Calculated properties

formula & case & theory & remark & result \\
\hline
gas-phase dissociative electron attachment e⁻ + MoMeCl2 → MoMeCl⁻ + Cl & - & B2GP-PLYP-D3(BJ)//ωB97X-D3(BJ) & not checked against measurements & thermochemical onset at 0 K 2.63 eV \\
clean Ru(0001) surface & reaction [C4H4S]* + Ru(tmm)(CO)3 → [C4H4S]Ru(tmm)(CO)2* + CO (Ru(tmm)(CO)3 = tricarbonyl(trimethylenemethane)ruthenium) at a full inhibitor layer of thiophene (bound by thiophene → C4H4S*; 2.5 per nm²), 1.57 nm² periodic slab model & r²SCAN+rVV10 & an unconfirmed saddle & atoms-in-molecules (AIM) charge of the reacting S atom at the transition state -0.17 e; atoms-in-molecules (AIM) charge of the reacting Ru atom at the transition state 0.82 e; atoms-in-molecules (AIM) charge of the reacting C atom at the transition state 0.59 e \\
vacancy-compensated Bi-doped HfO$_2$ in the antipolar Pbca structure, 6.25% Bi on cation sites, 1.56% V_O on O sites & unstressed, disorder represented by a single Hf$_{30}$Bi$_2$O$_{63}$ quasirandom cell & LDA & not checked against measurements & ΔE relative to the polar Pca2_1 phase -12.6 meV per formula unit \\
gas-phase ion-pair formation e⁻ + Hf(OMe)4(PH3) → Hf(OMe)4⁻ + PH3⁺ + e⁻ & - & B2GP-PLYP-D3(BJ)//ωB97X-D3(BJ) & not checked against measurements & thermochemical onset at 0 K 10.68 eV \\
vacant O site near the boundary between non-crystalline HfO$_2$ and non-crystalline InGa$_3$Zn$_2$O$_8$ & d = 0.7 Å from interface 1 into a-InGa$_3$Zn$_2$O$_8$, first shell 1 Ga / 1 Hf / 1 Zn, E$_F$ = E$_V$ (a-InGa$_3$Zn$_2$O$_8$), μ ref. O$_2$ molecule & HISS & one site in one model; not checked against measurements & formation energy of the 0 charge state 3.54 eV \\
hydroxyl-covered (0001) face of alpha-Al$_2$O$_3$ bearing 15.3 bridged OH groups per square nanometre & C atom (in C10H14IrO4; bonded to H and 2 C; C-C 1.39 to 1.42 Å) of the adsorbed product of the step O-H* + Ir(acac)3 → O-Ir(acac)2* + Hacac, surface concentration Γ = 0.73 nm⁻² & PBEsol ΔSCF on r²SCAN+rVV10 geometries & its lab check passed, but had no case like this; the product may have lower forms & C 1s core ionization energy (relative to the vacuum level of the surface with no adsorbate, calibrated using one experimental peak) 288.03 eV \\
gaseous cyclo[CH2CH2CH2CHCH] & 10 Pa in 100 Pa N$_2$ & unimolecular rate theory on CCSD(T)//PBE0-D3(BJ) & the same calculation in ωB97M-V missed its lab check on main-group rates; faster routes may be missing & common logarithm of the total one-step unimolecular decomposition rate constant, in s⁻¹, at 100 °C -21.9; common logarithm of the total one-step unimolecular decomposition rate constant, in s⁻¹, at 200 °C -14.6; common logarithm of the total one-step unimolecular decomposition rate constant, in s⁻¹, at 300 °C -9.8; common logarithm of the total one-step unimolecular decomposition rate constant, in s⁻¹, at 400 °C -6.4; temperature where the summed rate of all one-step unimolecular decomposition channels equals 0.01 s⁻¹ 595 °C \\
gaseous MoMeF & name: fluoro(methyl)molybdenum & ωB97M-V//ωB97X-D3(BJ) & a ground state's spin is unsure & E(anion, optimized) − E(anion, neutral geometry) -0.18 eV \\
gas-phase ligand substitution of TiF$_4$ with SiH$_3$N(CH$_3$)$_2$, giving Ti(N(CH$_3$)$_2$)F$_3$ and releasing SiH$_3$F & - & ωB97X-D3(BJ) & - & newly formed Ti–N bond distance in product 1 1.83 Å; MBO(Ti–N) for the new bond in the first product 1.12; first product's Hirshfeld charge on titanium 0.70 e; Si–F internuclear separation for the new bond in the second-listed product 1.61 Å; MBO of the newly formed Si–F bond in product 2 1.06; Hirshfeld (stockholder) charge on the second product's Si atom 0.43 e \\
polar orthorhombic ZrO$_2$ (space group Pca2_1) with 3.12% of the cations replaced by Mg and 6.25% by Ta & unstressed, disorder represented by a single Zr$_{29}$Ta$_2$MgO$_{64}$ quasirandom cell & PBEsol & not checked against measurements & lattice parameter a 5.248 Å; b-axis lattice parameter 5.035 Å; cell length c 5.060 Å \\
single Cu adatom on Zn_1ML/Cu(111) (pseudomorphic) & - & r²SCAN+rVV10 & not checked against measurements; the added element's arrangement is assumed & lowest-barrier direction's hop activation energy 0.016 eV \\
sublimation Ga2(C6H9F3NO)2(Me)4(s) → Ga2(C6H9F3NO)2(Me)4(g) (C6H9F3NO has SMILES CC(C)(C)N=C([O-])C(F)(F)F) & hypothetical molecular solid isotypic with the aluminum analogue, ordered approximant of a disordered crystal, P21/c, Z(primitive) = 2 & PBE0-D4//rev-vdW-DF2 & the same calculation in rev-vdW-DF2 missed its lab check on differences between like compounds & electronic energy change on sublimation (no vibrational terms) 106.4 kJ mol⁻¹; heat of sublimation at 298 K (approximated as static energy − 2RT) 101.4 kJ mol⁻¹; dispersion component (D4) of the static energy of sublimation 128.0 kJ mol⁻¹ \\
elementary step CHCO* + * → CHC* + O* on W(110) & - & harmonic transition-state theory on RPBE//rev-vdW-DF2 & - & base-10 logarithm of the forward reaction rate constant in s⁻¹ at 200 °C 3.6; base-10 logarithm of the forward reaction rate constant in s⁻¹ at 300 °C 5.2; base-10 logarithm of the forward reaction rate constant in s⁻¹ at 400 °C 6.4; log10 of the reverse rate coefficient in s⁻¹ per surface site at 300 °C, for unit coverages of the reacting species -11.3 \\
H$_3$O⁺-assisted Si–O bond cleavage by HF in the low-k organosilicate cluster model Si(CH$_3$)$_3$-OSiH$_3$ in aqueous solution & 3 more waters included explicitly, 1 mol dm⁻³ etchant with its components already associated, proceeds directly with no adduct & B3LYP-D4/C-PCM & this method missed its lab check & Gibbs free energy increase at 25 °C between the two points that define the ωB97M-V barrier 91.7 kJ mol⁻¹ \\
gaseous CF3CH2CH3 & name: 1,1,1-trifluoropropane & binary-encounter-Bethe (BEB) theory on Hartree-Fock orbitals with an ωB97M-V threshold & not checked against measurements & total electron impact ionisation cross-section at 200 eV 8.10 Å²; total electron impact ionisation cross-section at 500 eV 5.17 Å²; total electron impact ionisation cross-section at 1000 eV 3.25 Å² \\
rearranged form of bare β-Si3N4(0001), after replacing 2.0 N per nm² by 3 Cl each & removal of one surface atom as SiCl4(g), 1.50 nm² cell & rev-vdW-DF2//r²SCAN+rVV10 & not checked against measurements; a rebuilt layer, which a real surface needn't reach; an upper bound & removal energy at the easiest site found, with any ligands taken from the surface 8.91 eV \\